Calculated properties

- TaW3Mo4 (Immm), (010) surface, 11.2 Å film: hybrid DFT (HSE06) calculated electronic band gap 0.00 eV